Simulation summary

| Crystal | Case | Method | Remark | Interlayer spacing between layers 1 and 2 from the bottom (nearest atomic planes) [angstrom] | Interlayer spacing between layers 2 and 3 from the bottom (nearest atomic planes) [angstrom] | Interlayer spacing between layers 3 and 4 from the bottom (nearest atomic planes) [angstrom] | Interlayer spacing between layers 4 and 5 from the bottom (nearest atomic planes) [angstrom] |
|---|---|---|---|---|---|---|---|
| 5-layer stack of WSe2 in AbA BcB CbC BcB CaC stacking | sites lettered from the bottom, anions in capitals | rev-vdW-DF2 | not checked against measurements | 3.185 | 3.178 | 3.179 | 3.187 |